Simulation summary

formula & symmetry & system & method & remark & result \\
\hline
GaAs & F-43m & Be on Ga's site at the As core of the 30° Shockley partial, Burgers vector 1/6⟨112⟩, line along ⟨110⟩, glide plane (111), core structure: glide set, with its core atoms paired along the line, one defect per 16.0 Å of line & r2SCAN & this method missed its lab check in Si; includes the potential of a charged line, which depends on the cell & segregation energy to the dislocation with E$_F$ at VBM + 0.1 eV, sign chosen so that positive means attraction 0.24 eV; segregation energy to the dislocation with E$_F$ at VBM + 0.65 eV, sign chosen so that positive means attraction 0.24 eV \\
amorphous Al2O3 with 7.2 OH per nm² & - & Al atom (bonded to 2 C and Cl, and to O of the surface) of intact adsorbed AlMe2Cl, coverage 0.90 per nm² & HSE06 ΔSCF on r2SCAN+rVV10 geometries & not checked against measurements; one small patch, and a learned potential made the glass; the surface is metastable, as it has a lower form; a bond of the surface opens & chemical shift of the aluminum 2p3/2 binding energy relative to aluminum bound to 2 C and Cl in vapour-phase dimethylaluminium chloride -2.02 eV \\
LaIrGe & I4$_1$md, tetragonal & r2SCAN structure & PBEsol + Boltzmann transport with a constant mean free path & the same calculation in r2SCAN missed its lab check & 295 K ordinary Hall coeff. (low field, B along a, − for electrons, + for holes) 2.14 ×10⁻¹⁰ m³/C; low-field ordinary Hall coefficient R$_H$ at 295 K for B ∥ c -6.42 ×10⁻¹⁰ m³/C; direction-averaged ordinary low-field Hall coefficient R$_H$ at 295 K (negative for electrons) -0.717 ×10⁻¹⁰ m³/C \\
beryllium-doped HfO$_2$, monoclinic P21/c polymorph, 3.12% cation-site substitution, 1.56% of O sites vacant as compensation & - & clamped to the polar phase's (001) plane at 0% biaxial strain, in its own lowest orientation, one quasi-random Hf31BeO63 cell & PBEsol & not checked against measurements & smallest of the three pseudocubic lattice parameters 5.033 angstrom; second-longest pseudocubic lattice parameter 5.229 angstrom; longest edge of the pseudocubic cell 5.255 angstrom \\
gaseous PtF3 & - & 10 Pa in 100 Pa of N2 & unimolecular rate theory on r2SCAN-D4//PBE0-D3(BJ) & the same calculation in ωB97M-V missed its lab check on main-group rates; spin-orbit coupling is treated only roughly & upper-limit log10 k$_{tot}$ (k$_{tot}$ in s⁻¹), single-step unimolecular dissociation, all channels, 100 °C -19.9; upper-limit log10 k$_{tot}$ (k$_{tot}$ in s⁻¹), single-step unimolecular dissociation, all channels, 200 °C -13.3; upper-limit log10 k$_{tot}$ (k$_{tot}$ in s⁻¹), single-step unimolecular dissociation, all channels, 300 °C -9.0; upper-limit log10 k$_{tot}$ (k$_{tot}$ in s⁻¹), single-step unimolecular dissociation, all channels, 400 °C -6.1; temperature giving an upper bound of 0.01 s⁻¹ on the total first-order rate constant for one-step unimolecular decomposition 625 °C \\
e + ZnCl(OAc) → OAc + ZnCl+ + 2e (dissociative ionization, gas phase) & - & - & PBE0-D3(BJ)//ωB97X-D3(BJ) & not checked against measurements & thermodynamic energy threshold E$_{thr}$ at 0 K 13.10 eV \\
scandium trialuminide & Pm$\bar{3}$m, cubic & vacancy-mediated migration of Cr, on Al's site, paired with a vacancy of Al & PBEsol on r2SCAN geometries & not checked against measurements & vacancy–solute binding energy, positive for attraction -0.04 eV \\
Cu3P & P63cm & r2SCAN structure & LAK & - & average Fermi velocity 5.95 ×10⁵ m/s \\
isolated neutral Xe–Lu atom pair & - & lowest electronic state found, relative to the separate atoms & scalar-relativistic CCSD(T) & not checked against measurements; less sure, as one determinant describes the pair poorly & pair potential V(r) at r = 3 Å 0.428 eV; pair potential V(r) at r = 3.25 Å 0.218 eV; pair potential V(r) at r = 3.5 Å 0.111 eV; pair potential V(r) at r = 3.75 Å 0.052 eV \\
CH$_3$C(CH)NCHCHNC(CH$_2$)CH$_3$ on the Al/Ni-terminated (110) surface of NiAl & - & - & RPBE//rev-vdW-DF2 & the same calculation in rev-vdW-DF2 missed its lab check & E$_f$ [CH$_4$(g)/NH$_3$(g)/H$_2$(g) reference] 11.97 eV \\
Cu self-diffusion along the Σ11 (113)[1-10] symmetric tilt grain boundary in fcc Cu & - & - & RPBE & the same calculation in r2SCAN missed its lab check & V_Cu formation energy 0.85 eV; formation energy E$_f$ of the Cu self-interstitial defect 1.76 eV \\
the gas-phase addition MoO2(acac)2 + HCl → MoO(acac)2(OH)Cl & - & acac: acetylacetonate & ωB97X-D3(BJ) & - & Hirshfeld charge on Mo in the product 0.94 e \\
amorphous SiCN:H dielectric whose H atomic fraction is 39% (represented by Si$_{36}$N$_{22}$C$_{28}$H$_{54}$) & - & one NO molecule, at one cell's bottleneck, centred 1.97 Å from the nearest atom of the undisturbed glass, closest contact N to H 2.09 Å & transition-state theory on r2SCAN+rVV10 & not checked against measurements; the glass is a bond-switching model; the search can miss sites where the gas takes an electron or reacts; uncertain by an order of magnitude or more; a real film may be far more permeable & log10 of that cell's dilute-gas permeability in mol/(m s Pa) at 25 °C -18.3; log10 of that cell's dilute-gas permeability in mol/(m s Pa) at 200 °C -17.2; log10 of that cell's dilute-gas permeability in mol/(m s Pa) at 400 °C -16.5 \\
gaseous SiH2(NH2)⁻ & - & singlet, anion of: amidodihydridosilicon & ωB97X-D3(BJ) & - & zero-point energy 1.075 eV; lowest harmonic vibrational frequency 276 cm⁻¹; maximum harmonic wavenumber ν̃_max 3625 cm⁻¹ \\
aqueous Si–N bond hydrolysis in the silicon nitride model cluster Si(OH)$_3$-NHSiH$_3$ with assistance from H$_2$PO$_4$⁻ & - & 3 further explicit waters, etchant at 1 mol/L, associative path & r2SCAN-D4/SMD//B3LYP-D4 & this method missed its lab check; the change with temperature is unreliable; ωB97M-V's Si-N barriers are far below those from measured etch rates & log10 of the pseudo-first-order Eyring rate constant per bond in s⁻¹ at 80 °C and 1 mol/L etchant 4.2; log10 of the pseudo-first-order Eyring rate constant per bond in s⁻¹ at 160 °C and 1 mol/L etchant 3.9 \\
OH on hydroxylated α-quartz SiO$_2$(0001) with 9.7 geminal (Q2) silanols per nm² & - & coverage 0.70 per nm², intact & ωB97M-V//r2SCAN+rVV10 & the same calculation in r2SCAN+rVV10 missed its lab check & adsorption energy, negative when adsorption is favourable -0.32 eV \\